Simulation summary

Mg3ZnO4 [C2/c, no. 15], In(Mg) (site 2 of 2), substitution level 1/12 | r²SCAN+D3(BJ)-ATM (remark: doubtful: it includes the strain energy of another functional's geometry) | ΔE_sub 5.63 eV
Zr6RhBi2 [P-62m, no. 189], Ag(Bi), substitution level 1/6 | HSE06 | ΔE_sub 1.93 eV
Ga3PAsSb [Pm, no. 6], Sn(Ga) (site 6 of 6), substitution level 1/12 | SOGGA (remark: doubtful) | ΔE_sub 1.07 eV
Zr3NbCu2 [P4/mmm], W substituting for Nb, 1 in 4 | r²SCAN | ΔE_sub 0.08 eV
WC-type MoC, N(C), substitution level 1/18 | r²SCAN+SOC | ΔE_sub -1.33 eV
La3AlN [R-3m], O substituting for N, 1 in 7 | PBEsol | ΔE_sub -3.09 eV
Sr2Ir4InSb3 [C222, no. 21], Sn(Sb) (4-fold site), substitution level 1/9 | SOGGA11 (remark: doubtful: it includes the strain energy of another functional's geometry) | ΔE_sub 0.05 eV
BaCu2P2 [Cmme, no. 67], Te(P) (4-fold site), substitution level 1/12 | HSE06 (remark: doubtful: this method may have relaxed the cell to another structure than the given one) | ΔE_sub -0.17 eV
Ca4IrO6 [R-3c, no. 167], Nb(Ir), substitution level 1/4 | MACE-MPA-0 (machine-learned potential) | ΔE_sub -5.93 eV
B4PAs2Sb [Pmm2, no. 25], S(P), substitution level 1/8 | PBEsol | ΔE_sub 1.79 eV
Ba2ZrTiO6 [Fm-3m, no. 225], In(Ti), substitution level 1/4 | r²SCAN | ΔE_sub 7.15 eV
In2AlAs3 [Pm], Fe substituting for Al (site 1 of 2), 1 in 4 | LDA (remark: doubtful: it includes the strain energy of another functional's geometry) | ΔE_sub 2.55 eV
Pd3In [Pm-3m, no. 221], Mo(In), substitution level 1/8 | PBEsol | ΔE_sub 0.64 eV
anticotunnite Mg2Si, Cu(Mg) (12-fold site), substitution level 1/16 | SevenNet-l3i5 (machine-learned potential) | ΔE_sub -0.15 eV
Ge [P-3m1, no. 164], Mo(Ge), substitution level 1/36 | LDA (remark: doubtful: it includes the strain energy of another functional's geometry) | ΔE_sub 3.25 eV
Ag2GeSbS4 [Pmn2_1, no. 31], N(S) (site 2 of 3), substitution level 1/16 | r²SCAN+SOC (remark: doubtful: it includes the strain energy of another functional's geometry) | ΔE_sub 1.20 eV